DFT results

VPt3 [P63/mmc] | r2SCAN+rVV10 | average DOS within approximately ±0.2 eV of the Fermi level 0.888 states/eV per atom | spin polarisation near the Fermi level 50.69 % | largest local spin magnetic moment μ_spin 1.168 Bohr magnetons | structural energy difference relative to the Pm-3m form 26.36 meV/atom [lab value: VPt3 (phase not stated): ordered moment 1 μB (for V, 1.7 K, atomically ordered)]
Pt3CuAl4 [Pmmm] | MS2 | average DOS within approximately ±0.2 eV of the Fermi level 0.276 states/eV per atom
FeCo4Zn [C2/m] | r²SCAN | average DOS within approximately ±0.2 eV of the Fermi level 0.550 states/eV per atom | spin polarisation near the Fermi level -45.72 % | largest local spin magnetic moment μ_spin 2.822 Bohr magnetons
NbSi3C2Ge2 [P-4m2] | OFR2 (remark: doubtful) | average DOS within approximately ±0.2 eV of the Fermi level 0.357 states/eV per atom